Calculated properties

| formula | symmetry | system | functional | remark | result |
|---|---|---|---|---|---|
| α-quartz SiO2 | P3_221 | vacancy-H pair (V(O)–H(i)), net spin 1 μB at charge 0 and 0 μB at charge -1, in a metastable form at charge 0 | HISS | one charge is never the lowest (negative U) | mass-weighted displacement ΔQ between charge states 0 and -1 8.79 amu^½ Å; maximum displacement of any atom between the q = 0 and q = -1 geometries 1.48 Å |
| 3-atom gold cluster on the bare (0001) face of β-Si3N4 | - | lowest form found, unreacted with the surface | GGA-PBEsol | the same calculation in r2SCAN+rVV10 missed its lab check; the surface is metastable, as it has a lower form; the flat form isn't level | E_b = [n E_adatom/slab − E_cluster/slab − (n − 1) E_slab]/n 0.50 eV; dissociation energy for loss of one atom as an isolated adatom 0.66 eV |
| hydroxylated α-Al2O3(0001) with a bridging OH density of 15.3 nm⁻² | - | band of the antisymmetric Mo-F stretch of F bonded to Mo (mixed with the bend of OH bonded to two Al; 2 modes per cell) at the reacting site before the step O-H* + O-MoF5* → (O)2MoF4* + HF (earlier: MoF6 binds at O-H and loses F as HF), 1.4 nm² cell | r2SCAN+rVV10 | less sure, as it couples to atoms that were held | participation of the named motion in the band 68 % |
| exit-channel complex of the gas-phase TaH2(CH3O)3 + SiH4 → TaH3(CH3O)2 + SiH3OCH3 ligand exchange | - | singlet | ωB97X-D3(BJ) | - | Ta-O bond length (bond that breaks during the reaction) 2.29 Å; Ta-O MBO (bond broken on reaction) 0.24; Si-H bond length (bond that breaks during the reaction) 2.39 Å; Si-H MBO (bond broken on reaction) 0.11; d(Ta–H) for the bond formed by the reaction 1.79 Å; Ta–H Mayer BO (bond made in the reaction) 0.87 |
| SiH2OC(CF3)(CHC(CF3)(O))* → hfac* + SiH2* on Rh(100) | - | hfac: hexafluoroacetylacetonate | harmonic transition-state theory on r2SCAN+rVV10//rev-vdW-DF2 | the same calculation in rev-vdW-DF2 missed its lab check on barriers; the saddle is mainly another motion than the bond's breaking; a reactant or product has no intact minimum; further bonds break past the saddle | decadic logarithm of the forward rate coefficient in s⁻¹ at 200 °C 12.5; decadic logarithm of the forward rate coefficient in s⁻¹ at 300 °C 12.5; decadic logarithm of the forward rate coefficient in s⁻¹ at 400 °C 12.5 |
| an O vacancy with added H near the interface of amorphous HfO2 on amorphous SiO2 | - | 5.5 Å into the amorphous HfO2 from interface 1 | HISS | one site in one model; shallow levels aren't counted; the passivant doesn't stay bonded at the defect | thermodynamically stable charge state with E_F at the valence band maximum of amorphous HfO2 3 e; q(E_F = E_CBM), a-HfO2 1 e |
| amorphous In-Zn oxide (In:Zn = 1:2) | - | In atom (bonded to 4 O; to 5 O without the defect; 2.75 Å from the defect) at an O vacancy holding two H (charge 0; as two H on metals; the missing O was bonded to 2 In and 2 Zn; nearest metals Zn at 1.9 Å, In at 2.4 Å, Zn at 2.6 Å, In at 2.8 Å and Zn at 3.0 Å) | HSE06 on r2SCAN geometries | such values missed their lab check, which had only other elements; a learned potential made the glass | nuclear quadrupole interaction constant C_Q(¹¹⁵In) -117 MHz |
| bare Ru(0001) | - | band of the bend of CH bonded to two C and Ru (mixed with the C-C stretch of CH bonded to two C and Ru; C-C stretch of CH bonded to two C; the 4th highest in wavenumber of 6 such; 2 modes per cell) at the reacting site before the step C5H5* + H* → CpH (earlier: CpH dissociates at a bond to H), 1.0 nm² cell | r2SCAN+rVV10 | such values missed their lab check in r2SCAN+rVV10 | minimum harmonic wavenumber among the band's modes 949 cm⁻¹; highest harmonic frequency in the band 961 cm⁻¹ |
| OH* on hfac-precovered Ir(211) (1.6 hfac/nm²) | - | 1.82 nm² cell, hfac: hexafluoroacetylacetonate | RPBE//rev-vdW-DF2 | the same calculation in rev-vdW-DF2 missed its lab check on clean surfaces | formation energy with H2O(g) and H2(g) as reference states -0.24 eV |
| bare (-111) surface of monoclinic HfO2 | - | N atom (bonded to 2 C and Zr, and to Hf of the surface; one of 2 alike) of intact adsorbed Zr(NMe2)4, coverage 0.76 per nm² | r2SCAN ΔSCF on r2SCAN+rVV10 geometries | its lab check passed, but had no case like this | binding energy E_b of the nitrogen 1s level with respect to the vacuum level of the surface without adsorbates (calibrated to one measured line) 402.82 eV |
| Si nitride Si-N bond cleavage by OH⁻ (SiF3-NHSiH3 cluster, aqueous phase) | - | no further explicit waters, etchant at 1 mol/L, associative path | ωB97M-V/SMD//B3LYP-D4 | this method missed its lab check; with so few waters the barrier may be far off; ωB97M-V's Si-N barriers are far below those from measured etch rates | gas-phase electronic term ΔE‡_gas of the Gibbs energy of activation at 25 °C 138.3 kJ mol⁻¹; ΔΔG‡_solv (continuum model, 25 °C) -7.2 kJ mol⁻¹; zero-point energy contribution to the Gibbs free energy of activation at 25 °C -12.6 kJ mol⁻¹; thermal correction to ΔH‡ at 25 °C (ZPE not included) -0.3 kJ mol⁻¹; −TΔ‡S (25 °C) -0.4 kJ mol⁻¹ |
| reaction Ru(EtCp)2* → Ru(cyclo[C(CHCH3)CHCHCHCH])(EtCp)* + H* on Al-terminated RuAl(100) precovered with 6.2 CH3 per nm² | - | 1.61 nm² cell | harmonic transition-state theory on RPBE//rev-vdW-DF2 | may be too fast, as any rise to the separated fragments isn't counted; the reactant is unbound in this method, so this means little | decadic logarithm of the forward rate coefficient in s⁻¹ at 200 °C -3.3; decadic logarithm of the forward rate coefficient in s⁻¹ at 300 °C -0.4; decadic logarithm of the forward rate coefficient in s⁻¹ at 400 °C 1.6 |
| 4H-SiC | - | Al-O pair (Al(Si)–O(C)), 4H polytype, charge -1, on the Si site with 4 C at 1.88 to 1.89 Å and the C site with 4 Si at 1.88 to 1.90 Å | r²SCAN | such values missed their lab check | defect-induced change in the 1s binding energy of one carbon atom 2.2 Å from the center of the defect (initial-state model, relative to the perfect crystal) -1.09 eV; mean initial-state C 1s binding energy shift of 2 atoms at 2.6 Å from the defect centre, relative to the pristine crystal -0.93 eV; defect-induced change in the 1s binding energy of one carbon atom 2.8 Å from the center of the defect (initial-state model, relative to the perfect crystal) -0.30 eV; defect-induced change in the 1s binding energy of one carbon atom 3.0 Å from the center of the defect (initial-state model, relative to the perfect crystal) -0.42 eV; defect-induced change in the 1s binding energy of one carbon atom 3.5 Å from the center of the defect (initial-state model, relative to the perfect crystal) -0.33 eV; defect-induced change in the 1s binding energy of one carbon atom 3.6 Å from the center of the defect (initial-state model, relative to the perfect crystal) -0.54 eV |
| germanium and tin co-doped tetragonal-phase ZrO2 (P42/nmc), at 3.12% and 3.12% of cation sites, respectively | - | stress-free, one quasi-random Zr30GeSnO64 cell | r2SCAN+rVV10 | not checked against measurements | average ion-clamped dielectric constant ε_∞ 5.05 |
| an extra W atom in amorphous HfO2 | - | charge +2, Fermi level at mid-gap, mean over cells' lowest sites | r²SCAN | not checked against measurements; a learned potential made the glass | solution energy with bulk tungsten as the reference state 2.54 eV; solution energy relative to a free W atom -5.39 eV |
| BN | F-43m | C-vacancy pair (C(B)–V(B)), charge 0, Cs symmetry | r²SCAN | - | shortest C–N bond length at the defect 1.403 Å; net μ_spin 2 Bohr magnetons |
| lone In adatom at a square-microfaceted A step on Al(111) | - | - | RPBE | - | adsorption energy difference between the foot of the step and the terrace (step minus terrace, negative if the step is favored) -0.416 eV |
| SiBr3 adsorbed on tetragonal MoSi2(110) with mixed Mo/Si termination | - | - | rev-vdW-DF2 | - | closest Br(ads)–Mo(surf) contact 2.73 Å; closest Si(ads)–Mo(surf) contact 2.48 Å; nearest-neighbour distance from adsorbate Si to surface Si 2.76 Å; longest bromine-silicon bond length in the adsorbate 2.60 Å |
| Nb_4 on graphene | - | lowest form found, unreacted with the surface | GGA-PBEsol | the same calculation in r2SCAN+rVV10 missed its lab check; the program warned about an electronic state | average energy per atom needed to remove all atoms of the cluster from the surface to vacuum as free atoms 4.71 eV |
| gaseous GeH2Cl2 | - | name: dichlorogermane | binary-encounter-Bethe (BEB) theory on G0W0 levels//ωB97X-D3(BJ) | not checked against measurements | Maxwellian electron-impact ionization rate coefficient at T_e = 2 eV 1.8e-16 m³/s; Maxwellian electron-impact ionization rate coefficient at T_e = 3 eV 1.9e-15 m³/s; Maxwellian electron-impact ionization rate coefficient at T_e = 5 eV 1.4e-14 m³/s; Maxwellian electron-impact ionization rate coefficient at T_e = 10 eV 7.7e-14 m³/s |
| reaction AlH3Cl* + NiCl* → AlH2Cl* + NiHCl* on the Al-terminated NiAl(100) surface | - | - | rev-vdW-DF2 | this method missed its lab check | activation energy E_a (reference: reactants adsorbed separately) 0.47 eV |
| non-crystalline Ga-Zn oxide of metal composition Ga:Zn = 2:1 | - | Zn atom (bonded to 5 O at 1.97 to 2.23 Å), defect-free, quenched sample 3 | r2SCAN with semicore states | such values missed their lab check; a learned potential made the glass | C_Q(⁶⁷Zn) -13.0 MHz |
| Langmuir–Hinshelwood step MoI* + H* → Mo* + HI* on Si-terminated Mo5Si3(110) | - | - | optB88-vdW//rev-vdW-DF2 | the same calculation in rev-vdW-DF2 missed its lab check; the path's real top is probably higher; only an estimate, as no saddle converged | activation energy E_a (reference: reactants adsorbed separately) 2.75 eV |
| scandium and tungsten co-doped tetragonal-phase HfO2 (P42/nmc), at 12.5% and 6.25% of cation sites, respectively | - | stress-free, one quasi-random Hf26Sc4W2O64 cell | r2SCAN+rVV10 | the tetragonal cell is distorted, and is tetragonal only on average | Bader charge of Sc (average) 2.14 e; Bader charge of Hf (average) 2.74 e; Bader charge of W (average) 3.13 e; Bader charge of O (average) -1.34 e |